First-principles data

Within PET-OMat-S (machine-learned potential), MgCd2ZnTe4 in #38 (remark: without LO-TO splitting) is found to have a top zone-centre optical mode of 246 cm⁻¹.

In5PAs2Sb2 in #12 (applied [001]–[010] shear of +4.5%) was studied in r2SCAN, where its mean distance to the closest neighbouring atom equals 2.804 Å, its shortest Sb–neighbor distance in the first coordination shell equals 2.932 Å and its distance from antimony to the furthest atom in its first coordination sphere equals 3.222 Å.

Within r2SCAN, Ag2Al2SSe3 in #5 is found to have a volume per atom of 23.7 Å3/atom.

Within PBEsol, Cd2AuZn3 in R-3m is found to have a bulk resistivity at room temperature of 19.1 μΩ cm.

CaPdZn6 in #123 was studied in MACE-MPA-0 (machine-learned potential), where its lowest optical phonon frequency at Γ (imaginary shown as negative) equals 38.37 cm⁻¹.

CsMg2Hg2As3 in #47 was studied in HSEsol, where its calculated smallest valence-to-conduction band gap at the same k-point equals 0.554 eV.

CdZn7S5Se3 in #156 was studied in AM05 (remark: doubtful: it includes the strain energy of another functional's geometry), where its E_form equals -0.68 eV per atom.

RhTeS2 in C2/m (+0.8% biaxial strain in the (001) plane) was studied in r2SCAN, where its density of states within about 0.2 eV of the Fermi energy equals 0.298 states/eV per atom, its average electron speed at the Fermi level equals 6.092 10⁵ m/s, its energy relative to the unstrained structure equals 1.532 meV atom⁻¹ and its average in-plane stress (tensile positive) equals 1.391 GPa.

Within r2SCAN+D3(BJ), V2MoTe6 in #12 (remark: without LO-TO splitting) is found to have a top zone-centre optical mode of 323 cm⁻¹.

TiV2C2 in R-3m was studied in r2SCAN, where its density of states within about 0.2 eV of the Fermi energy equals 0.330 states/eV per atom, its intraband plasma frequency ωp (isotropic average) equals 3.283 eV, its intraband plasma frequency ωp (E ∥ ab) equals 3.375 eV, its ħω_p,c equals 3.089 eV, its directionally averaged resistivity–mean free path product equals 20.12 10⁻¹⁶ Ω m² and its ρλ figure of merit for basal-plane transport equals 19.59 10⁻¹⁶ Ω m².

Within r2SCAN, BeCd3S4 in #121 is found to have a lowest optical phonon frequency at Γ (imaginary shown as negative) of 62.92 cm⁻¹, an average ε∞ of 5.434, an isotropically averaged refractive index n(λ → ∞) of 2.331 and a Δn (ne − no) of -0.020.

Within PET-OMat-S (machine-learned potential), Ga2CrN3 in #12 is found to have an E_form of -0.13 eV per atom.